Calculated properties

formula; system; functional; remark; distance between the oxygen solute and its closest molybdenum neighbor [angstrom]; distance between the oxygen solute and its closest titanium neighbor [angstrom]; distance between the oxygen solute and its closest nitrogen neighbor [angstrom]; O solute charge from Bader analysis [e]; atomic volume of the O solute (Voronoi) [Å³]
oxygen segregated at the Mo(110)∥TiN(001) coincidence interface; most stable site, one solute atom per 0.84 nm², matched at 12:10 surface cells, rotated by 26.2°, TiN strained by -1.9% and -4.1%; r²SCAN; an idealized interface, with no sites tried inside the TiN; 2.08; 2.10; 2.73; -1.28; 11.2